Calculated properties

H_i in a-In-Ge-O (In:Ge = 5:1) (Fermi level at the conduction band minimum, against ½H2) was studied in DFT (r2SCAN) (remark: a learned potential made the glass; not checked against measurements), where its sample-to-sample standard deviation of E_form at the most favourable site, charge state +1 equals 0.26 eV and its σ(E_f) across samples (lowest-energy site, q = -1, only the hydride for q = -1) equals 0.16 eV.